Q: What does LDA give for the (010) surface of YAl3N4 [Cm]?
A: The surface energy per unit area is 1.36 J/m^2.

Task: estimate the r2SCAN result for ilmenite-type magnesium metastannate [R-3].
Answer: electronic dielectric constant 3.57, lowest zone-center optical phonon frequency 160 cm⁻¹ and highest phonon frequency at Γ with the non-analytical term correction 693 cm⁻¹